| Formula | Space group | Functional | Remark | Energy relative to the P3m1 structure [meV/atom] |
|---|---|---|---|---|
| CuPt-ordered InP0.5As0.5 | R3m | PBEsol+D3(BJ) | - | -1.59 |
| rocksalt silicon carbide | Fm-3m | revTPSS | doubtful: it includes the strain energy of another functional's geometry | 630.7 |
| CuPt-ordered InGaSb2 | R3m | revPBE | - | -11.60 |
| ordered ZnS0.5Se0.5 | R3m | PBEsol | doubtful: it includes the strain energy of another functional's geometry | -3.50 |